{"formula": "intermetallic PtCuAl (112̄0)", "sg": "P3̄m1", "case": "8.5-Å-thick slab", "xc": "r²SCAN+SOC", "mean density of states in a window of roughly ±0.2 eV centred on E_F [states/eV per atom]": 0.341}
{"formula": "silver technetium bromide Ag₂TcBr₆", "sg": "R3̄", "case": "freestanding sheet, number of layers: 2", "xc": "rVV10", "mean density of states in a window of roughly ±0.2 eV centred on E_F [states/eV per atom]": 1.137}
{"formula": "intermetallic NdCu₂In (110)", "sg": "Fm3̄m", "case": "4.7-Å-thick slab", "xc": "PBEsol+SOC", "mean density of states in a window of roughly ±0.2 eV centred on E_F [states/eV per atom]": 1.926, "maximum atom-resolved spin moment [μB]": 3.235, "maximum magnitude of the site-projected orbital moment [μB]": 2.154}
{"formula": "intermetallic CaIrSn", "sg": "P4/nmm", "xc": "WC", "mean density of states in a window of roughly ±0.2 eV centred on E_F [states/eV per atom]": 0.494}
{"formula": "intermetallic SrLaAu₃ (110)", "sg": "Cmcm", "case": "7.9-Å-thick slab", "xc": "vdW-DF3-opt1", "mean density of states in a window of roughly ±0.2 eV centred on E_F [states/eV per atom]": 0.608}
{"formula": "HgBi2", "sg": "P-3m1", "case": "(10-10) surface, 11.7 Å film", "xc": "HISS+SOC", "mean density of states in a window of roughly ±0.2 eV centred on E_F [states/eV per atom]": 0.356}
{"formula": "iron cobalt germanide FeCo₄Ge", "case": "thin film exposing the (100) face, film thickness ~15 Å, plane indexed on the ordered lattice, Pt replacing the outermost Co atoms", "xc": "LDA", "mean density of states in a window of roughly ±0.2 eV centred on E_F [states/eV per atom]": 1.100, "near-E_F spin polarization [%]": -40.46, "maximum atom-resolved spin moment [μB]": 2.478}
{"formula": "Li2ZnSi", "sg": "P63/mmc", "case": "(0001) surface, 16.3 Å film", "xc": "MS-PBEl", "mean density of states in a window of roughly ±0.2 eV centred on E_F [states/eV per atom]": 0.091}
{"formula": "intermetallic Pt₃Ni₄", "sg": "Immm", "xc": "BEEF-vdW", "mean density of states in a window of roughly ±0.2 eV centred on E_F [states/eV per atom]": 1.358, "near-E_F spin polarization [%]": -65.09, "maximum atom-resolved spin moment [μB]": 0.736}
{"formula": "intermetallic PdCu₃", "case": "thin film exposing the (100) face, thickness ≈ 7 Å, Li substituted for the outermost Cu", "xc": "r²SCAN", "mean density of states in a window of roughly ±0.2 eV centred on E_F [states/eV per atom]": 0.369}
{"formula": "strontium gold germanide Sr₃Au₂Ge₂", "sg": "C2/m", "case": "(001) surface plane, 7.2-Å-thick slab", "xc": "GGA-PBEsol", "mean density of states in a window of roughly ±0.2 eV centred on E_F [states/eV per atom]": 0.841}
{"formula": "intermetallic Zr₄RuRh", "sg": "P4/mmm", "xc": "LDA", "mean density of states in a window of roughly ±0.2 eV centred on E_F [states/eV per atom]": 0.830}
{"formula": "Ru", "sg": "R-3m", "case": "(0001) surface, 17.1 Å film", "xc": "r²SCAN", "mean density of states in a window of roughly ±0.2 eV centred on E_F [states/eV per atom]": 0.967}
{"formula": "intermetallic Ir₃CuZn₄ (100)", "sg": "I4/mmm", "case": "8.4-Å-thick slab", "xc": "r²SCAN", "mean density of states in a window of roughly ±0.2 eV centred on E_F [states/eV per atom]": 0.489}
{"formula": "Mg2YAg", "sg": "F-43m", "case": "(110) surface, 12.4 Å film", "xc": "GGA-PBEsol", "mean density of states in a window of roughly ±0.2 eV centred on E_F [states/eV per atom]": 0.828}
{"formula": "indium chromium oxide InCrO₂", "sg": "R3̄m", "case": "(112̄0) surface plane, 6.0-Å-thick slab", "xc": "GGA-PBEsol", "remark": "doubtful", "mean density of states in a window of roughly ±0.2 eV centred on E_F [states/eV per atom]": 0.465}
{"formula": "intermetallic TaNb₂", "case": "thin film exposing the (001) face, thickness ≈ 10 Å, Ni substituted for the outermost Nb", "xc": "HSE06", "mean density of states in a window of roughly ±0.2 eV centred on E_F [states/eV per atom]": 0.945}
{"formula": "intermetallic GdAl", "case": "thin film exposing the (110) face, thickness ≈ 8 Å, Ga substituted for the outermost Al", "xc": "GGA-PBEsol", "mean density of states in a window of roughly ±0.2 eV centred on E_F [states/eV per atom]": 1.242, "near-E_F spin polarization [%]": -15.81, "maximum atom-resolved spin moment [μB]": 6.918}
{"formula": "intermetallic Mg₆AgAl (100)", "sg": "I4/mmm", "case": "6.7-Å-thick slab", "xc": "HSE06", "mean density of states in a window of roughly ±0.2 eV centred on E_F [states/eV per atom]": 0.362}
{"formula": "CuGe₂P₃ (100)", "sg": "Imm2", "case": "7.6-Å-thick slab", "xc": "r²SCAN+rVV10", "mean density of states in a window of roughly ±0.2 eV centred on E_F [states/eV per atom]": 0.149}
{"formula": "intermetallic Ta₃Ru₄Al", "sg": "P4/mmm", "xc": "HSE06", "mean density of states in a window of roughly ±0.2 eV centred on E_F [states/eV per atom]": 0.463}
{"formula": "intermetallic Ta₅W₄Zn", "case": "thin film exposing the (101) face, ~13 Å thick ({510} of the parent cubic lattice), outermost Ta replaced by Nb", "xc": "GGA-PBEsol", "mean density of states in a window of roughly ±0.2 eV centred on E_F [states/eV per atom]": 0.722}
{"formula": "TaPt2Si3", "case": "(010) film, about 9 Å thick (on the ordered crystal's own axes), with Hf for the outermost Ta", "xc": "mBEEF", "mean density of states in a window of roughly ±0.2 eV centred on E_F [states/eV per atom]": 0.527}
{"formula": "intermetallic HfAu₂Zn", "case": "thin film exposing the (110) face, thickness ≈ 9 Å, Mn substituted for the outermost Hf", "xc": "GGA-PBEsol", "mean density of states in a window of roughly ±0.2 eV centred on E_F [states/eV per atom]": 0.469, "near-E_F spin polarization [%]": -13.85, "maximum atom-resolved spin moment [μB]": 4.198}